DFT results

When a surface Zn atom (bonded to 2 O, and to 2 Cl of the adsorbate; 1.3 Å above the adsorbate-free surface's top heavy atom) beside the adsorbed product of the step TiCl3* → TiCl2* + Cl* (earlier: TiCl4 dissociates at its bond to Cl) on unfunctionalized (101̄0) face of ZnO in the wurtzite structure (adsorption density 0.75 nm⁻²) is calculated with r²SCAN ΔSCF on r²SCAN+rVV10 geometries (remark: its lab check passed, but had no case like this; its calibration, in a metal, may not carry over; the product may have lower forms), the Zn 2p3/2 binding energy (referenced to the vacuum level of the adsorbate-free surface, calibrated to one measured line) is 1027.82 eV.